Simulation summary

aqueous-phase [Au(CH₃N₅)(OH)₂(H₂O)]+, square planar, singlet, ligand bound by 1 ring N, protonated at ring N; ligand, in any protonation state: 5-aminotetrazolate by ωB97M-V/SMD//B3LYP-D4 with no outer waters -> IAO charge on Au 1.47 e, intrinsic atomic orbital charge on the 5-aminotetrazolate ligand 0.29 e, mean IAO partial charge on the OH ligands -0.48 e, intrinsic atomic orbital (IAO) charge of the aqua ligand 0.20 e, IAO charge on the most positive H 0.461 e